Calculated properties

A (112)-oriented surface of Pt2NiAl intermetallic (I4/mmm, tetragonal) (slab: large) was studied in r2SCAN, where its adsorption energy E_ads of F at the r2SCAN level equals -0.98 eV. A (001)-oriented surface of copper gold oxide Cu3AuO4 (P2/m, monoclinic) (slab: large) was studied in r2SCAN, where its adsorption energy E_ads of F at the r2SCAN level equals 0.90 eV. Within r2SCAN, the (001) Ta4BeSi3As4 surface (P-4m2, tetragonal) is found to have an adsorption energy E_ads of F at the r2SCAN level of -0.04 eV. Within r2SCAN, a (0001)-oriented surface of hafnium platinum nitride Hf2Pt2N (P-3m1, trigonal) (slab: large) is found to have an adsorption energy E_ads of F at the r2SCAN level of -0.07 eV. The (001) surface of KPb7Mo8O32 (P-4) was studied in r2SCAN, where its adsorption energy E_ads of F at the r2SCAN level equals 1.27 eV. Within r2SCAN, a (100)-oriented surface of copper titanium ruthenium oxide CuTiRuO6 (Pc, monoclinic) is found to have an adsorption energy E_ads of F at the r2SCAN level of 0.89 eV. A (0001)-oriented surface of copper antimonide Cu5Sb2 (R-3m, rhombohedral) (slab: large) was studied in r2SCAN, where its adsorption energy E_ads of F at the r2SCAN level equals 0.28 eV. A (0001)-oriented surface of tantalum platinum carbide Ta8Pt2C7 (P-3m1, trigonal) (slab: large) was studied in r2SCAN, where its adsorption energy E_ads of F at the r2SCAN level equals 0.12 eV. The (001) surface of Hf16AgC12S8 (P2/m) was studied in r2SCAN, where its adsorption energy E_ads of F at the r2SCAN level equals 1.35 eV. The (0001) surface of Ta5Mo10ZnGe5C12 (P31m) (slab: large) was studied in r2SCAN, where its adsorption energy E_ads of F at the r2SCAN level equals -0.74 eV. Within r2SCAN, a (01-12)-oriented surface of nickel cobalt oxide Ni3CoO6 (R3, rhombohedral) (slab: large) is found to have an adsorption energy E_ads of F at the r2SCAN level of 0.44 eV. Within r2SCAN, the (110) surface of FeOs (Pm-3m) (slab: large) is found to have an adsorption energy E_ads of F at the r2SCAN level of -0.66 eV.